Calculated properties

Compound  System  Theory  Remark  Result
AlH(CH<sub>3</sub>)<sub>2</sub>(ads) → AlH(CH<sub>3</sub>)(ads) + CH<sub>3</sub>(ads) on Al-terminated CuAl<sub>2</sub>(001) (θ phase) precovered with 2.2×10¹⁴ dmap per cm²  1.83 nm² cell, dmap: 1-dimethylamino-2-propoxide  harmonic transition-state theory on optB88-vdW//rev-vdW-DF2  the same calculation in rev-vdW-DF2 missed its lab check on clean surfaces' barriers; the surface itself rearranges; the layer rearranges into a higher form than its reference, and a lower one may exist  log10 of the backward rate constant in site⁻¹ s⁻¹ at 300 °C and unit coverages 5.0; log10(s<sub>r</sub>) at 300 °C, with s<sub>r</sub> the reactive sticking coefficient without blocking by the layer -0.7
non-crystalline HfO<sub>2</sub> carrying 6.7 OH per nm² of surface  C atom (bonded to H and 2 C; one of 5 alike) of intact adsorbed benzaldehyde, surface coverage 0.84 nm⁻²  r2SCAN ΔSCF on r2SCAN+rVV10 geometries  not checked against measurements; one small patch, and a learned potential made the glass; less sure, as electrons probably drifted into a level that the hole pulls down  core-level C 1s binding-energy shift (relative to C bonded to H and 2 C in gaseous benzaldehyde, a mean over 5 such atoms) -0.73 eV; final-state (screening) part of the C 1s shift (relative to C bonded to H and 2 C in gaseous benzaldehyde, a mean over 5 such atoms) -1.16 eV
low-density non-crystalline InGaZnO<sub>4</sub> (mass density 5.24 g/cm³)  O atom (bonded to 2 Ga and 1 Zn; 3.33 Å from the defect) at an O vacancy with one H 2.3 Å away (charge +1; as H on metal; the missing O was bonded to 1 In, 1 Ga and 1 Zn; the metals nearest to the vacant site are In at 2.1 Å, Zn at 2.4 Å, Ga at 3.3 Å, In at 3.5 Å and Zn at 3.7 Å)  LAK on r2SCAN geometries  such values missed their lab check; a learned potential made the glass; includes a lasting rearrangement of the glass  ¹⁷O QCC (C_Q) 4.77 MHz
gaseous InCl3(OH2)  name: aquatrichloroindium  binary-encounter-Bethe (BEB) theory on G0W0 levels//ωB97X-D3(BJ)  not checked against measurements  electron-impact ionization rate constant (Maxwellian EEDF, T<sub>e</sub> = 2 eV) 3.1e-16 m³/s; electron-impact ionization rate constant (Maxwellian EEDF, T<sub>e</sub> = 3 eV) 3e-15 m³/s; electron-impact ionization rate constant (Maxwellian EEDF, T<sub>e</sub> = 5 eV) 2.1e-14 m³/s; electron-impact ionization rate constant (Maxwellian EEDF, T<sub>e</sub> = 10 eV) 1.1e-13 m³/s
fluorinated bixbyite Y2O3(111), with 3.1 bridging F per nm²  recoil ejection of O from the surface, kick along the outward normal to the O atom, which has 4 O-Y bonds to the surface and lies 1.78 Å below the highest atom, 1.94 nm² cell at 0 K, one trajectory after a recoil of 12.23 eV  r2SCAN molecular dynamics  -  potential energy gained by the system at time 40.02 fs 8.34 eV; potential energy gained by the system at time 49.1 fs 8.89 eV; potential energy gained by the system at time 59.05 fs 9.27 eV; potential energy gained by the system at time 69.78 fs 9.51 eV
oxidation of the Ge–H bond in the SiGe cluster model Ge(SiH<sub>3</sub>)(OH)<sub>2</sub>–H by H<sub>2</sub>O<sub>2</sub> in aqueous solution  stepwise oxidative pathway, 1 M etchant, 3 added explicit waters  ωB97M-V/SMD//B3LYP-D4  this method missed its lab check; ωB97M-V's barriers for Ge and SiGe are far above those from measured etch rates  in vacuo electronic energy contribution to the free energy of activation at 25 °C 28.6 kJ mol⁻¹; implicit solvation term in ΔG‡ (25 °C) 61.9 kJ mol⁻¹; ΔZPVE term in ΔG‡ (25 °C) 2.4 kJ mol⁻¹; ΔH<sub>therm</sub> contribution to ΔG‡(25 °C) -2.7 kJ mol⁻¹; −TΔS contribution to ΔG‡ at 25 °C 58.3 kJ mol⁻¹
amorphous ternary oxide containing indium and gallium in a mole ratio of 1 to 2  O atom (bonded to 1 In and 3 Ga; to 1 In and 2 Ga without the defect; 2.50 Å from the defect) at an O vacancy holding one H (charge +1; as H on metal; the missing O was bonded to 3 Ga; nearest metals Ga at 1.7 Å, Ga at 1.9 Å, Ga at 2.2 Å, In at 3.2 Å and Ga at 3.7 Å)  r2SCAN  such values missed their lab check; a learned potential made the glass; includes a lasting rearrangement of the glass  ¹⁷O QCC (C_Q) 2.04 MHz; η<sub>Q</sub> 0.81
GaN(10-10), with one F on each top Ga and one H on each top N  O atom (in Cl2MoO2; bonded to Mo) of reacted MoO2Cl2 (turned into Cl2FMoO2 (with F from the slab, on F and Ga)), surface coverage 1.01 nm⁻²  PBEsol ΔSCF on r2SCAN+rVV10 geometries  not checked against measurements; other products may be lower  ΔBE(O 1s) vs. O bonded to Mo in MoO<sub>2</sub>Cl<sub>2</sub>(g) -0.94 eV